Simulation summary

- Cs2KHTe2O8 [C2/m]: DFT-PBEsol mean electron effective mass 0.59 electron masses
- ZrSn3SSe7 [P3m1]: r2SCAN+D3(BJ) calculated band gap 0.7 eV